First-principles data

crystal	space group	method	result	lab value
CsScSe₄	P4/nbm	r2SCAN+rVV10 shifted to the HSE06 gap	n∞ 2.75; ε_inf 7.58; refractive index n (λ = 589 nm) 3.21; long-wavelength birefringence 0.623; birefringence at 589 nm 1.000; photon energy hν at the 1 per micron onset of direct absorption 2.26 eV	-
Ba₅Bi₂O₂	C2/m	r2SCAN shifted to the HSE06 gap + spin-orbit coupling	n∞ 2.98; ε_inf 8.85; refractive index n (λ = 589 nm) 3.38; long-wavelength birefringence 0.230; birefringence at 589 nm 0.469; photon energy hν at the 1 per micron onset of direct absorption 1.21 eV	-
C₁₅H₁₇N₃O₅	P2₁	r2SCAN+rVV10 shifted to the HSE06 gap	n∞ 1.67; ε_inf 2.79; refractive index n (λ = 589 nm) 1.70; long-wavelength birefringence 0.252; birefringence at 589 nm 0.275; Abbe value 37	-
K3TlCl4	I4/mmm	r2SCAN+rVV10 shifted to the HSE06 gap	n∞ 1.71; ε_inf 2.92; refractive index n (λ = 589 nm) 1.75; long-wavelength birefringence 0.028; birefringence at 589 nm 0.037; Abbe value 25	-
Ba₂CrWO₆	I4/mmm	r2SCAN+U shifted to the HSE06 gap	n∞ 2.24; ε_inf 5.00; refractive index n (λ = 589 nm) 2.38; long-wavelength birefringence 0.105; birefringence at 589 nm 0.124; photon energy hν at the 1 per micron onset of direct absorption 2.28 eV	-
Zn₂MnV₃O₈	C2/m	r2SCAN+U shifted to the HSE06 gap	n∞ 2.23; ε_inf 4.97; refractive index n (λ = 589 nm) 2.62; long-wavelength birefringence 0.200; birefringence at 589 nm 0.631; photon energy hν at the 1 per micron onset of direct absorption 2.00 eV	-
Zn₃Fe₂O₇	Cmc2₁	r2SCAN+U shifted to the HSE06 gap	n∞ 2.99; ε_inf 8.91; refractive index n (λ = 589 nm) 3.88; long-wavelength birefringence 0.366; birefringence at 589 nm 0.715; photon energy hν at the 1 per micron onset of direct absorption 1.62 eV	-
C11H15N3O7	P-1	r2SCAN+rVV10 shifted to the HSE06 gap	n∞ 1.78; ε_inf 3.16; refractive index n (λ = 589 nm) 1.87; long-wavelength birefringence 0.463; birefringence at 589 nm 0.591; Abbe value 8.6	-
LiMoP₂O₇	P2₁	r2SCAN+U shifted to the HSE06 gap	n∞ 1.69; ε_inf 2.86; refractive index n (λ = 589 nm) 1.71; long-wavelength birefringence 0.026; birefringence at 589 nm 0.028; Abbe value 48	-
K₂NaGaP₂	Ibam	r2SCAN+rVV10 shifted to the HSE06 gap	n∞ 2.50; ε_inf 6.25; refractive index n (λ = 589 nm) 2.83; long-wavelength birefringence 0.146; birefringence at 589 nm 0.168; photon energy hν at the 1 per micron onset of direct absorption 2.39 eV	-
Cr(NH3)3Br3	P-1	r2SCAN+U+rVV10 shifted to the HSE06 gap	n∞ 1.82; ε_inf 3.30; refractive index n (λ = 589 nm) 1.86; long-wavelength birefringence 0.014; birefringence at 589 nm 0.015; Abbe value 22	-
CoHPO₄·H₂O	R-3	r2SCAN+U shifted to the HSE06 gap	n∞ 1.62; ε_inf 2.62; refractive index n (λ = 589 nm) 1.63; long-wavelength birefringence 0.003; birefringence at 589 nm 0.003; Abbe value 67	-
CsAu₂PS₄	I222	r2SCAN+rVV10 shifted to the HSE06 gap	n∞ 2.29; ε_inf 5.27; refractive index n (λ = 589 nm) 2.42; long-wavelength birefringence 0.170; birefringence at 589 nm 0.182; Abbe value 13	-
Gd2SiO5	C2/c	r2SCAN shifted to the HSE06 gap	n∞ 1.81; ε_inf 3.29; refractive index n (λ = 589 nm) 1.84; long-wavelength birefringence 0.026; birefringence at 589 nm 0.028; Abbe value 55	Gd2SiO5 (P21/c): refractive index 1.85 (emission peak 430 nm)
Hg3O2(SO4)	P31	r2SCAN shifted to the HSE06 gap	n∞ 1.99; ε_inf 3.94; refractive index n (λ = 589 nm) 2.05; long-wavelength birefringence 0.162; birefringence at 589 nm 0.178; photon energy hν at the 1 per micron onset of direct absorption 2.78 eV	-
CsAt₂F	P4/mmm	r2SCAN shifted to the HSE06 gap + spin-orbit coupling	n∞ 2.17; ε_inf 4.71; refractive index n (λ = 589 nm) 2.40; long-wavelength birefringence 0.922; birefringence at 589 nm 1.426; photon energy hν at the 1 per micron onset of direct absorption 1.56 eV	-
perovskite GdCoO₃	-	r2SCAN+U shifted to the HSE06 gap	n∞ 2.37; ε_inf 5.62; refractive index n (λ = 589 nm) 2.49; long-wavelength birefringence 0.025; birefringence at 589 nm 0.034; Abbe value 14	-
Ca2PbVCl8	P2/m	r2SCAN+U+rVV10 shifted to the HSE06 gap	n∞ 1.82; ε_inf 3.31; refractive index n (λ = 589 nm) 1.86; long-wavelength birefringence 0.060; birefringence at 589 nm 0.066; Abbe value 31	-
C₁₂H₂₄Ca₂N₆NiO₂₄	P-1	r2SCAN+U+rVV10 shifted to the HSE06 gap	n∞ 1.65; ε_inf 2.74; refractive index n (λ = 589 nm) 1.68; long-wavelength birefringence 0.240; birefringence at 589 nm 0.263; Abbe value 31	-
CsTlHgBr4	P21/m	r2SCAN+rVV10 shifted to the HSE06 gap	n∞ 1.98; ε_inf 3.91; refractive index n (λ = 589 nm) 2.05; long-wavelength birefringence 0.093; birefringence at 589 nm 0.104; Abbe value 17	-
C₁₅H₈BrNS₂	P-1	r2SCAN+rVV10 shifted to the HSE06 gap	n∞ 2.02; ε_inf 4.08; refractive index n (λ = 589 nm) 2.16; long-wavelength birefringence 0.752; birefringence at 589 nm 0.984; photon energy hν at the 1 per micron onset of direct absorption 2.84 eV	-
Cm(NO₃)(OH)₂	P2₁	r2SCAN+rVV10 shifted to the HSE06 gap	n∞ 1.80; ε_inf 3.23; refractive index n (λ = 589 nm) 1.82; long-wavelength birefringence 0.141; birefringence at 589 nm 0.150; Abbe value 47	-
C₂₄H₂₀BrNO₃	P1	r2SCAN+rVV10 shifted to the HSE06 gap	n∞ 1.74; ε_inf 3.04; refractive index n (λ = 589 nm) 1.78; long-wavelength birefringence 0.130; birefringence at 589 nm 0.147; Abbe value 27	-
CaGeSiO₅	C2/c	r2SCAN shifted to the HSE06 gap	n∞ 1.76; ε_inf 3.08; refractive index n (λ = 589 nm) 1.77; long-wavelength birefringence 0.036; birefringence at 589 nm 0.037; Abbe value 66	-